{"compound": "scandium orthoarsenate", "space_group": "No. 88", "method": "r2SCAN", "remark": "without LO-TO splitting", "highest optical phonon frequency at Γ [cm-1]": 817}
{"compound": "skutterudite Ge3Ir2S3", "method": "r2SCAN", "clamped-ion dielectric permittivity ε(∞)": 11.99}
{"compound": "Cd2TeSe", "space_group": "No. 160", "system": "temperature: 300", "method": "HSE06", "phonon thermal conductivity in the direction of highest conductivity at 300 K from HSE06 Boltzmann transport calculations [W/(m·K)]": 5.29, "mean lattice contribution to the thermal conductivity at 300 K with all elements monoisotopic (Boltzmann equation, HSE06) [W/(m·K)]": 5.29, "relative contribution of four-phonon processes to the scattering of heat-carrying modes at 300 K, from the Boltzmann transport equation with HSE06 [%]": 22.5, "phonon MFP at 50% of cumulative κL at 300 K from the HSE06 Boltzmann transport equation [nm]": 183.4, "aa component of the lattice thermal conductivity tensor at 300 K (phonon Boltzmann equation, DFT-HSE06) [W/(m·K)]": 5.29, "phononic thermal conductivity κph parallel to the crystallographic b axis at 300 K from the BTE at the HSE06 level [W/(m·K)]": 5.29}
{"compound": "α-ScO(OH)", "space_group": "Pnma", "method": "r2SCAN's bands fitted to HSE06's (with spin-orbit coupling)", "bandgap of the input band structure (HSE06 with SOC) [eV]": 6.54}